Calculated properties

Measurements on MnSe2 (P-3m1) find a saturation moment per atom of 1.3 μB (monolayer, film, approximate, MBE-grown on GaSe-seeded GaAs). When manganese diselenide [P6_3/mmc] (with the lattice vectors of VSe2) is calculated with BEEF-vdW, the magnetic moment is 0.81 μB/atom.
We ran DFT (PBEsol) on MnGa [P2_13] (at a pressure of 10 GPa) and found that its magnetic moment is 0.84 μB/atom.
As measured, Co2FeAl (Fm-3m) has a saturation moment per atom of 1.32 μB (low temperature compared to Tc, SQUID magnetometry). We ran DFT (r2SCAN) on Co2FeAl [P4/mmm] and found that its magnetic moment is 1.25 μB/atom.
When CdMn2SnO6 [R3] is calculated with LAK, the magnetic moment is 0.80 μB/atom.
We ran hybrid DFT (HSE06) on CaFe2Si2 [I4/mmm] (+2% [100] uniaxial strain, lateral dimensions fixed) and found that its magnetic moment is 1.13 μB/atom.
We ran PBEsol+SOC on Ca2DyO3 [P-3m1] and found that its magnetic moment is 0.74 μB/atom.
When ScCo2Zr [Fm-3m] is calculated with HSE03, the magnetic moment is 0.30 μB/atom.
We ran optB88-vdW on CaAuMnSi2 [I-4m2] and found that its magnetic moment is 0.65 μB/atom.